At the MS-B86bl level, Hf substituting for Zr (site 1 of 2) in Zr4TiC5 in C2/m (1 in 12) shows a near-Fermi-level density of states (DOS, window half-width ≈ 0.4 eV) of 0.154 states/eV per atom.
According to DFT-PBEsol, Ir12CoRu2 in I4/m has a magnetic moment of 0.05 μB per atom.
According to DFT (r2SCAN), Al substituting for Ge (site 2 of 5) in Sn6Ge5Si in P3m1 (1 in 15) has a substitution energy E_sub of -0.44 eV.
At the DFT (LDA) level, a (001) slab of Rh2In5 in C2/m, No. 12 (14.3 Å film) shows an E_vac − EF of 4.01 eV.
At the MACE-MPA-0 (machine-learned potential) level, Pd4Ni4SnGe3 in Fmm2 shows a bulk modulus B of 148 GPa.
According to r²SCAN+rVV10, Hf2Ni4ZnAl in P-3m1, No. 164 has a near-Fermi-level density of states (DOS, window half-width ≈ 0.2 eV) of 0.623 states/eV per atom.
According to LAK, AlIn2GaN4 in I-4, No. 82 has an atomic volume of 13.4 Å^3/atom.
At the DFT (LDA) level, a neutral Mo-on-S antisite (site 4 of 8) in ZrNb2MoS8 in P3m1 (36-atom cell, from the pure elements) (remark: doubtful: it includes the strain energy of another functional's geometry) shows a defect formation enthalpy ΔHf of 3.91 eV.
At the DFT-PBEsol level, a neutral La vacancy in LaVNiP2 in I-4m2 (25-atom cell, from the pure elements) shows a defect formation enthalpy ΔHf of 3.42 eV.
According to r²SCAN+rVV10, a (010) slab of Pb6S2SeTe3 in C2/m, No. 12 (13.2 Å film) has a calculated Eg (direct) of 1.223 eV.
At the MACE-MPA-0 (machine-learned potential) level, Ta2NbCo2Mo4 in C2/m shows a Debye temperature (elastic) of 352.2 K.
According to hybrid DFT (HSE06), molybdenum substituting for tantalum (Mo_Ta) (site 1 of 2) in Ta2NbVO10 in Amm2, No. 38 (1 in 4) (remark: doubtful: it includes the strain energy of another functional's geometry) has a substitution energy E_sub of 3.53 eV.
According to r²SCAN+rVV10, a 2D sheet of Ti2ZrMoSe8 in C2/m, No. 12 (1 layer) has an E_vac − EF of 5.60 eV.
According to hybrid DFT (HSE06), Rb4BeP2 in R-3m has an a-axis length of 5.833 Å, a c of 25.90 Å, a density ρ of 2.695 g/cm3, a nearest-neighbor distance averaged over all atoms of 2.826 Å and a shortest interatomic distance of 1.990 Å.
At the DFT-PBEsol level, neutral interstitial fluorine (F_i) in CsNaPbF6 in P312, No. 149 (27-atom cell) (remark: doubtful) shows a calculated width of the largest electronic gap close to EF of 3.664 eV.
According to HSE12s, a (100) slab of Zr6PdIn in I4/mmm, No. 139 (4.4 Å film) has an E_vac − EF of 3.94 eV.
According to HSEsol, a (11-20) slab of Mg2HgZnS4 in P3m1, No. 156 (8.0 Å film) has a calculated band gap Eg of 3.01 eV.
According to DFT (r2SCAN), Ba2IrGaN in P4/mmm, No. 123 has an E_form of -0.52 eV atom⁻¹.
At the rev-vdW-DF2 level, HgIrCl6 in C2, No. 5 shows a near-Fermi-level density of states (DOS, window half-width ≈ 0.2 eV) of 0.856 states/eV per atom, a spin polarization near the Fermi level of -13.80 % and a largest atomic spin magnetic moment of 0.208 μ_B.
According to HISS, a (010) slab of InAl2As3 in Pmn21, No. 31 (12.4 Å film) has a calculated Eg (direct) of 2.212 eV.
According to hybrid DFT (HSE06), a (100) slab of MgCu2GeSe4 in I-42m, No. 121 (11.4 Å film) has a calculated Eg (direct) of 1.551 eV.
According to DFT (r2SCAN), Bi substituting for Y in Y2C3N6 in R-3c (1 in 8) has an a-axis length of 6.486 Å, a c of 29.75 Å, a mean dopant-site bond length (CN = 6) of 2.440 Å and a lattice volume change on a per-atom basis of 1.104 %.
According to DFT (r2SCAN), Ni substituting for Pd in Pd2AgSn in Fm-3m (25% Ni) has a near-Fermi-level density of states (DOS, window half-width ≈ 0.4 eV) of 0.437 states/eV per atom.
According to DFT (r2SCAN), MgZnSiGeO6 in Cm, No. 8 has an E_form of -2.24 eV atom⁻¹.